{"compound": "lanthanum scandium palladium antimonide La2ScPd4Sb3", "space_group": "#115", "method": "r²SCAN", "cell volume per atom [Å³ per atom]": 22.7}
{"compound": "calcium nickel palladium silicide CaNiPdSi2", "space_group": "#119", "method": "r²SCAN", "cell volume per atom [Å³ per atom]": 16.3}
{"compound": "magnesium titanium oxide MgTi2O4", "space_group": "#74", "method": "r2SCAN+U", "cell volume per atom [Å³ per atom]": 11.1}
{"compound": "Ag3I2F", "space_group": "Cmcm", "method": "r2SCAN+rVV10", "cell volume per atom [Å³ per atom]": 25.6}
{"compound": "Cs3K(SeO3)2", "space_group": "#164", "method": "r²SCAN", "cell volume per atom [Å³ per atom]": 23.3}
{"compound": "Sc2Ir2GaAl3 intermetallic", "space_group": "#8", "method": "r²SCAN", "cell volume per atom [Å³ per atom]": 17.1}
{"compound": "Ca2Ti6O11N2", "space_group": "#8", "method": "r²SCAN", "cell volume per atom [Å³ per atom]": 12.3}
{"compound": "silver scandium chloride Ag2ScCl5", "space_group": "#63", "method": "r2SCAN+rVV10", "cell volume per atom [Å³ per atom]": 26.3}